First-principles data

polar orthorhombic (Pca21) HfO2 with Sc on 12.5% of the cation sites and compensating vacancies on 3.12% of the O sites, clamped to the polar phase's (001) plane at +2% biaxial strain, in its own lowest orientation, one quasi-random Hf28Sc4O62 cell | HSE06 on r²SCAN+rVV10 geometries (remark: not checked against measurements) | shift of the highest occupied level from its position in the polar Pca2_1 film, using anion alignment -0.02 eV | CBM relative to the polar Pca21 film's CBM, anion-aligned -0.03 eV
GaAs (No. 216), ordered alloy with Mn substituting for 1 of 8 Ga atoms, neutral Ga7MnAs8 cell of symmetry F-43m, in shear on (111) along [11-2], other stresses relaxed | r2SCAN | E_strain at shear strain γ = 1.4% 0.4 meV/atom | E_strain at shear strain γ = 3.5% 2.5 meV/atom | E_strain at shear strain γ = 7% 9.5 meV/atom | E_strain at shear strain γ = 10.5% 20.6 meV/atom | E_strain at shear strain γ = 14% 35.5 meV/atom | E_strain at shear strain γ = 17.5% 54.0 meV/atom
monoclinic HfO2 (P21/c), Ag on Hf's site, charge +2, spin 1/2, about C1 symmetry, nucleus: Hf with 7 O at 2.01 to 2.28 Å, 2.2 Å from the atom with the most spin, mean of 2 alike | HSE06 | N↑ − N↓ in the atom's Voronoi cell -0.010 electrons | p-orbital spin population in the atom's PAW sphere -0.001 electrons | Nd↑ − Nd↓ in the atom's PAW sphere -0.009 electrons
α-cristobalite SiO2(101) with 4.9 Cl per nm², surface Si atom (bonded to 3 O, and to C of the adsorbate; 2.3 Å below the adsorbate-free surface's top heavy atom) beside reacted GaMe3 (split into C2H6ClGa (with Cl from the slab, with no bond to the surface) and CH3 (on Si)), coverage 0.61 per nm² | HSE06 ΔSCF on r²SCAN+rVV10 geometries (remark: its lab check passed, but had no case like this; other products may be lower) | Si 2p3/2 BE (vs. E_vac of the adsorbate-free surface, one-point calibration to experiment) 108.20 eV | ΔEB(Si 2p3/2) relative to the substrate line -0.87 eV
reaction ScCp2Cl* → ScCpCl* + (Cp)* on Al/Sc-terminated Al3Sc(111) precovered with 10.3 H per nm², 2.03 nm² cell | RPBE//rev-vdW-DF2 (remark: DFT didn't follow the whole path; the reactant is unbound in this method, so this means little) | forward activation barrier from the adsorbed reactant 1.41 eV
cubic NiSi₂ (No. 225), fluorine atoms randomly occupying silicon lattice sites, 12.1 per 100 lattice sites, or 18% of the Si sites | PBEsol (remark: the lattice partly rebuilt itself on relaxing; not fully relaxed) | N(EF) 0.26 states/(eV atom)
amorphous AlOF (a-AlOF), ligand transfer F* + SiHCl(CH3)2 → H* + SiFCl(CH3)2, which hands H to a top Al atom (originally bonded to 4 F and 2 O), 1.39 nm² cell | transition-state theory on r²SCAN+rVV10 (remark: this method missed its lab check on barriers; a lower path may exist; one site of one small amorphous model; the barrier may be largely the molecule's release from another site; the starting site has a lower form) | log10 r (r in s⁻¹ per free site) from the gas phase at 1 Torr, 150 °C -11.9 | log10 r (r in s⁻¹ per free site) from the gas phase at 1 Torr, 250 °C -9.7 | log10 r (r in s⁻¹ per free site) from the gas phase at 1 Torr, 350 °C -8.1 | log10(k/s⁻¹) from the adsorbed state at 150 °C -9.6 | log10(k/s⁻¹) from the adsorbed state at 250 °C -5.5 | log10(k/s⁻¹) from the adsorbed state at 350 °C -2.8
W(001)/o-Hf₀.₅Zr₀.₅O₂/W(001) capacitor, W atom (bonded to 1 H at 1.85 Å and 10 W at 2.70 to 3.24 Å; bonded to the added H; 3.1 Å into the electrode from the electrode's outer plane that the polarization points towards) at interstitial H (3.0 Å into the electrode from the electrode's outer plane that the polarization points towards) in a stack | r²SCAN ΔSCF (remark: atoms' shifts narrowly missed their lab check; one small model of the interface) | W 4f binding energy shift with respect to the same atom without the defect 0.07 eV
breakdown of Hf(NH₃)Cl₃ already adsorbed on Hf/N-terminated HfN(100) into HfCl₃* and NH₃* | optB88-vdW//rev-vdW-DF2 (remark: this method puts whole depositions too far uphill) | ΔE of reaction with adsorbates at infinite separation 0.16 eV
Mg-substituted cubic BN (F-43m) ([Mg] = 1.3×10²¹ cm⁻³, 1.56% of B sites), periodic array of neutral dopants, at the undoped r2SCAN lattice, no spin-orbit coupling | TASK on r²SCAN geometries (remark: not checked against measurements; its carriers are neither clearly free nor bound; the valence band edge is ill-defined) | doping-induced valence-band-edge shift ΔEv for the lowest split component (minority spin) -0.327 eV | VBM spectral weight in the lowest of its split levels (minority spin) 36 % | dopant-induced shift ΔE of the second-lowest sublevel of the minority-spin valence-band edge 0.262 eV | spectral weight of the 2nd-lowest sublevel of the split VB edge for minority spin 62 %
gaseous HfCl3(NCO), name: trichloro(isocyanato)hafnium | binary-encounter-Bethe (BEB) theory on G0W0 levels//ωB97X-D3(BJ) (remark: not checked against measurements) | maximum total electron-impact ionization cross section 18.1 Å² | electron ionization (EI) cross-section peak energy 76 eV
TaF₅* → TaF₄* + F* on TaSi₂(101̄2), Si-terminated, 6.5 CH₃ nm⁻² precoverage, 1.53 nm² cell | r²SCAN+rVV10//rev-vdW-DF2 (remark: the same calculation in rev-vdW-DF2 missed its lab check on clean surfaces' barriers; the surface itself rearranges; the layer rearranges into a higher form than its reference, and a lower one may exist; getting through the layer probably has a higher barrier) | forward activation barrier from the adsorbed reactant 0.59 eV | apparent activation energy relative to the gas-phase reactant -0.07 eV
clean GaSb(110), reaction GaCl3(g) → GaCl2* + Cl* (dissociative adsorption; GaCl2 goes to the Sb atom and Cl to the Ga atom) at two bonded surface atoms (bare Ga and bare Sb), 1.58 nm² cell | rev-vdW-DF2//r²SCAN+rVV10 (remark: not checked against measurements) | E_ads before reaction (negative = bound) -1.89 eV | ΔE_rxn from the separated reactants to the product -1.58 eV
amorphous Ga-Zn oxide (Ga:Zn = 2:1), Ga atom (bonded to 4 O; 3.94 Å from the defect) at an O vacancy (charge 0; the missing O was bonded to 2 Ga and 1 Zn; nearest metals Ga at 1.4 Å, Ga at 1.7 Å, Zn at 2.1 Å, Ga at 3.5 Å and Ga at 3.8 Å) | r2SCAN (remark: such values missed their lab check; a learned potential made the glass) | ⁷¹Ga C_Q 24.6 MHz | quadrupole asymmetry parameter η 0.74
H-terminated Ge(110) (one H per surface Ge atom), etch step Br2(g) → Br (on a further Ge and a further Ge) + Br (on a further H), with the surface's Ge-Ge and Ge-H parted, which frees HBr (the first reaction of Br2 near the Ge-Ge back bond of (*Ge)(*GeH)2GeH), 1.36 nm² cell | r²SCAN+rVV10 | change in surface-normal dipole per cell at the TS vs. the pre-reaction surface (outward positive) -0.88 e Å | transition-state Hirshfeld charge of the reacting germanium atom 0.00 e | change Δp in the outward component of the cell's electric dipole moment from the starting surface to the final state with products adsorbed -0.38 e Å
transition state for F diffusion into Ir(111), the most weakly bound atom of an adsorbed layer of 10.3 F atoms/nm² (6 per cell), with the others left on the surface, between its most stable site on the surface and that 2.15 to 4.3 Å deep | rev-vdW-DF2 (remark: rough, as the saddle is mainly a motion of other atoms; the saddle leads to a state with a displaced host atom) | lower of the two F vibrational frequencies perpendicular to the path (host atoms fixed) 358 cm-1 | upper transverse-mode frequency of fluorine in the rigid-lattice approximation 393 cm-1
interstitial H in amorphous In-Nb oxide (In:Nb = 5:1), mean over sites | r2SCAN (remark: a learned potential made the glass; not checked against measurements; the RPA puts such levels lower in energy; single trapped electrons weren't searched, and may be lower in hybrids; some of its traps are shallow in r2SCAN, and may ionise in a larger cell) | (+/-) CTL below the CBM -0.67 eV | EC − ε(+1/-1) after any downhill hop in each charge state -0.63 eV
Ag_i in a-C:H with 36 at.% H, charge -1, Fermi level at mid-gap, mean over cells' lowest sites | HSE06 on r²SCAN geometries (remark: not checked against measurements; the glass is a bond-switching model; the glass settled further in some cells) | solution energy relative to an isolated Ag atom 0.73 eV
bare Si(100), with buckled dimers (p(2×2)), surface Si atom (bonded to 3 Si, and to C of the adsorbate; 0.3 Å below the adsorbate-free surface's top heavy atom) beside intact adsorbed Pt(MeCp)Me3, coverage 0.85 per nm² | r²SCAN+rVV10 (remark: partly dissociated, with a bond stretched by over 18%; at best metastable, as a reacted form is lower) | Si-Si bond length (min) 2.37 Å | maximum Si–Si bond length 2.39 Å | silicon–carbon bond distance to the adsorbate 1.95 Å
cluster of 3 Au atoms on W(110) precovered with 0.5 ML of O at threefold sites in a (2×1) pattern, lowest heaped or upright form | r²SCAN+rVV10 | shortest Au-Au bond length in the cluster 2.63 Å | distance to the nearest surface W atom 2.71 Å | cluster charge by Bader (QTAIM) partitioning -0.75 e | Hirshfeld-partitioned net spin moment on the supported cluster 0.0 Bohr magnetons | cluster–support adhesion energy, E_adh (gas-phase cluster fixed in the adsorbed geometry as reference, positive for binding) 6.21 eV
cubic Al₂Lu (No. 227), interstitial N atom paired with a Lu vacancy | RPBE + defect scattering theory (remark: not checked against measurements) | dρ_0/dc (c → 0) 45.4 μΩ cm per at.%
2H-AlN, Zn-for-Al substitution paired with an Al vacancy, net spin 3 μB at charge -1 and 2 μB at charge -2 | HSE06 (remark: the spin is unsure; the pair isn't bound at some charges; such values missed their lab check) | free-to-bound emission linewidth at 0 K (electron capture in charge state -1) 0.48 eV | emission FWHM at 0 K for hole capture in charge state -2 0.48 eV
HfSiO₄ in non-crystalline form, reaction Hf-O + HBr → Hf-Br + H-O of one molecule with one Hf-O bond, at one 1.99 Å bond picked for a low transition state, with the attacked Hf bonded to 5 O, and the leaving O to 1 Si and 1 Hf at an angle of 109° to the bond | PBE0-D3(BJ) on r²SCAN+rVV10 geometries (remark: the same calculation in r2SCAN+rVV10 missed its lab check on reaction energies; a learned potential made the glass; other bonds change too; the search is unsure in glasses with a metal; the attacked bond doesn't fully break) | E(product) − E(empty glass) − E(free molecule) -0.75 eV
amorphous In-Ga-Zn-O (In:Ga:Zn = 2:3:1), O atom (bonded to 2 Ga and 1 Zn; 3.65 Å from the defect) at interstitial H (charge +1; as a hydroxyl; nearest metals Zn at 2.3 Å, Ga at 2.6 Å, In at 2.6 Å, In at 2.7 Å and Ga at 2.9 Å) | r2SCAN (remark: such values missed their lab check; a learned potential made the glass; the sign means little, as η is near 1) | C_Q(¹⁷O) 4.40 MHz | quadrupole asymmetry parameter η 1